DFT results

compound, case, method, remark, result
InGaZnO4 (R3m) with Ge on 4% of the In sites (4.9×10²⁰ cm⁻³), "crystal with Ga and Zn in separate layers, periodic array of neutral dopants, at the undoped r2SCAN lattice, no spin-orbit coupling", r2SCAN, not checked against measurements, penetration of the Fermi level into the conduction band of the impurity-free host with as many electrons in a uniform positive background 0.789 eV
heavily doped InSb (F-43m) with 6.25% substitution of In by Si ([Si] = 9.0×10²⁰ cm⁻³), "periodic array of neutral dopants, at the undoped r2SCAN+rVV10 lattice, no spin-orbit coupling", LAK on r²SCAN geometries, not checked against measurements, rigid-band Fermi level above the CBM of the pristine host at the same electron density 0.999 eV; rigid-band DOS at EF of the host at the same n-type carrier concentration 4.1e+21 per eV per cm³
anatase TiO2 (I41/amd) doped with F on 3.12% of the O sites (1.8×10²¹ cm⁻³), "periodic array of neutral dopants, at the undoped r2SCAN lattice, no spin-orbit coupling", TASK on r²SCAN geometries, not checked against measurements, rigid-band Fermi level above the CBM of the pristine host at the same electron density 0.431 eV; rigid-band DOS at EF of the host at the same n-type carrier concentration 8.7e+21 per eV per cm³
MgZnO2 (Pmc21) with Si on 6.25% of the Mg sites (1.3×10²¹ cm⁻³), "ordered alloy, periodic array of neutral dopants, at the undoped r2SCAN lattice, no spin-orbit coupling", r2SCAN, not checked against measurements, rigid-band Fermi level above the CBM of the pristine host at the same electron density 1.563 eV; rigid-band DOS at EF of the host at the same n-type carrier concentration 3.4e+21 per eV per cm³
"Sn-doped BP (F-43m, 6.25% of B sites substituted, 2.7×10²¹ cm⁻³)", "periodic array of neutral dopants, at the undoped r2SCAN lattice, no spin-orbit coupling", TASK on r²SCAN geometries, not checked against measurements, penetration of the Fermi level into the conduction band of the impurity-free host with as many electrons in a uniform positive background 0.500 eV
"Cl-substituted γ-InSe (R3m, 2% Cl on the Se site, 3.4×10²⁰ cm⁻³)", "bulk layered crystal, periodic array of neutral dopants, site beside 3 In (in its layer's upper half, along z), at the undoped r2SCAN+rVV10 lattice, no spin-orbit coupling", TASK on r²SCAN+rVV10 geometries, not checked against measurements, rigid-band Fermi level above the CBM of the pristine host at the same electron density 0.629 eV; rigid-band DOS at EF of the host at the same n-type carrier concentration 2.5e+21 per eV per cm³
heavily doped GaP (F-43m) with 3.12% substitution of Ga by Sn ([Sn] = 7.7×10²⁰ cm⁻³), "periodic array of neutral dopants, at the undoped r2SCAN lattice, no spin-orbit coupling", HSE06 on r²SCAN geometries, not checked against measurements, rigid-band Fermi level above the CBM of the pristine host at the same electron density 0.228 eV; rigid-band DOS at EF of the host at the same n-type carrier concentration 5.3e+21 per eV per cm³
"silicon-doped cubic BN (space group F-43m), 3.12% B-site substitution, 2.7×10²¹ cm⁻³", "periodic array of neutral dopants, at the undoped r2SCAN lattice, no spin-orbit coupling", r2SCAN, not checked against measurements, Fermi level position above the CBM 0.731 eV
Zn2SnO4 (P4122) with 6.25% of the O sites occupied by F (3.1×10²¹ cm⁻³), "periodic array of neutral dopants, site beside 3 Zn and 1 Sn, at the undoped r2SCAN lattice, site symmetry 1, no spin-orbit coupling", HSE06 on r²SCAN geometries, "not checked against measurements; another form is close in energy, and other methods may prefer it", penetration of the Fermi level into the conduction band of the impurity-free host with as many electrons in a uniform positive background 2.056 eV
heavily doped InSb (F-43m) with 1.56% substitution of Sb by S ([S] = 2.3×10²⁰ cm⁻³), "periodic array of neutral dopants, at the undoped r2SCAN+rVV10 lattice, no spin-orbit coupling", r2SCAN, not checked against measurements, rigid-band Fermi level above the CBM of the pristine host at the same electron density 0.842 eV; rigid-band DOS at EF of the host at the same n-type carrier concentration 1.9e+21 per eV per cm³
P-4m2 Si3Ge with 1.04% of the Si atoms replaced by P (3.8×10²⁰ cm⁻³), "ordered alloy, periodic array of neutral dopants, site beside 4 Si, at the undoped r2SCAN lattice, site symmetry -42m, no spin-orbit coupling", r2SCAN, "not checked against measurements; another form is close in energy, and other methods may prefer it; the sampled k-points may miss some valleys", penetration of the Fermi level into the conduction band of the impurity-free host with as many electrons in a uniform positive background 0.298 eV
"Re-doped InGaZnO4 (R3m, 11.1% of In sites substituted, 1.4×10²¹ cm⁻³)", "crystal with Ga and Zn in separate layers, periodic array of neutral dopants, at the undoped r2SCAN lattice, no spin-orbit coupling", TASK on r²SCAN geometries, not checked against measurements, penetration of the Fermi level into the conduction band of the impurity-free host with as many electrons in a uniform positive background 1.261 eV
ZnO (space group P6_3mc) doped with 5.9×10²⁰ cm⁻³ of P replacing 1.39% of the Zn atoms, "periodic array of neutral dopants, at the undoped r2SCAN lattice, site symmetry 3m, no spin-orbit coupling", r2SCAN, not checked against measurements, penetration of the Fermi level into the conduction band of the impurity-free host with as many electrons in a uniform positive background 1.481 eV
MgZnO2 (Pmc21) with F on 6.25% of the O sites (2.6×10²¹ cm⁻³), "ordered alloy, periodic array of neutral dopants, site beside 2 Mg and 2 Zn, at the undoped r2SCAN lattice, site symmetry m, no spin-orbit coupling", LAK on r²SCAN geometries, "not checked against measurements; another form is close in energy, and other methods may prefer it", rigid-band Fermi level above the CBM of the pristine host at the same electron density 1.553 eV; rigid-band DOS at EF of the host at the same n-type carrier concentration 3.4e+21 per eV per cm³
heavily doped AlP (F-43m) with 3.12% substitution of P by Te ([Te] = 7.6×10²⁰ cm⁻³), "periodic array of neutral dopants, at the undoped r2SCAN lattice, no spin-orbit coupling", r2SCAN, not checked against measurements, rigid-band Fermi level above the CBM of the pristine host at the same electron density 0.352 eV; rigid-band DOS at EF of the host at the same n-type carrier concentration 3.8e+21 per eV per cm³
cubic SrTiO3 (Pm-3m) with Y on 12.5% of the Sr sites (2.1×10²¹ cm⁻³), "periodic array of neutral dopants, at the undoped r2SCAN lattice, no spin-orbit coupling", LAK on r²SCAN geometries, not checked against measurements; forms that distort the whole host were lower, Fermi level position above the CBM 0.225 eV
"wurtzite CdSe (P6₃mc) in which 2.78% of the Se sites hold Br, a dopant density of 4.9×10²⁰ cm⁻³", "periodic array of neutral dopants, at the undoped r2SCAN+rVV10 lattice, no spin-orbit coupling", LAK on r²SCAN geometries, not checked against measurements, rigid-band Fermi level above the CBM of the pristine host at the same electron density 1.016 eV; rigid-band DOS at EF of the host at the same n-type carrier concentration 1.1e+21 per eV per cm³
"Zr-doped GaN (P63mc, 2.78% of Ga sites substituted, 1.2×10²¹ cm⁻³)", "periodic array of neutral dopants, at the undoped r2SCAN lattice, no spin-orbit coupling", TASK on r²SCAN geometries, not checked against measurements, rigid-band Fermi level above the CBM of the pristine host at the same electron density 1.325 eV; rigid-band DOS at EF of the host at the same n-type carrier concentration 2e+21 per eV per cm³
2H-MoS2 (P63/mmc) substitutionally doped with rhenium to 5.8×10²⁰ cm⁻³ (3.12% of the molybdenum sites), "bulk layered crystal, periodic array of neutral dopants, at the undoped r2SCAN+rVV10 lattice, no spin-orbit coupling", LAK on r²SCAN+rVV10 geometries, not checked against measurements; the sampled k-points may miss some valleys, penetration of the Fermi level into the conduction band of the impurity-free host with as many electrons in a uniform positive background 0.078 eV
cubic ZnS (F-43m) with Br on 6.25% of the S sites (1.6×10²¹ cm⁻³), "periodic array of neutral dopants, at the undoped r2SCAN lattice, no spin-orbit coupling", HSE06 on r²SCAN geometries, not checked against measurements, rigid-band Fermi level above the CBM of the pristine host at the same electron density 1.219 eV; rigid-band DOS at EF of the host at the same n-type carrier concentration 6.5e+21 per eV per cm³
AlAs (F-43m) with Se on 6.25% of the As sites (1.4×10²¹ cm⁻³), "periodic array of neutral dopants, at the undoped r2SCAN lattice, no spin-orbit coupling", TASK on r²SCAN geometries, not checked against measurements, rigid-band Fermi level above the CBM of the pristine host at the same electron density 0.521 eV; rigid-band DOS at EF of the host at the same n-type carrier concentration 4.7e+21 per eV per cm³
ZnTe (F-43m) with Br on 6.25% of the Te sites (1.1×10²¹ cm⁻³), "periodic array of neutral dopants, at the undoped r2SCAN+rVV10 lattice, no spin-orbit coupling", TASK on r²SCAN geometries, not checked against measurements, rigid-band Fermi level above the CBM of the pristine host at the same electron density 0.592 eV; rigid-band DOS at EF of the host at the same n-type carrier concentration 6.2e+21 per eV per cm³
germanium-doped In2O3 (Ia-3) containing 4.8×10²⁰ cm⁻³ of substitutional Ge_In (1.56% of that sublattice), "periodic array of neutral dopants, site beside 6 O, at the undoped r2SCAN lattice, site symmetry -3, no spin-orbit coupling", LAK on r²SCAN geometries, "not checked against measurements; another form is close in energy, and other methods may prefer it", penetration of the Fermi level into the conduction band of the impurity-free host with as many electrons in a uniform positive background 0.814 eV
MgZnO2 (Pmc2₁) with 6.25% Ce substitution for Mg (1.3×10²¹ cm⁻³), "ordered alloy, periodic array of neutral dopants, at the undoped r2SCAN lattice, no spin-orbit coupling", LAK on r²SCAN geometries, not checked against measurements, Fermi level position above the CBM 1.038 eV